DFT results

* fluorinated bixbyite In2O3(111), with 3.4 bridging F per nm², surface O atom (bonded to 4 In; 1.8 Å below the surface's top heavy atom; one of 9 alike): r2SCAN+rVV10 shortest O-In bond distance 2.07 Å, maximum O–In bond length 2.37 Å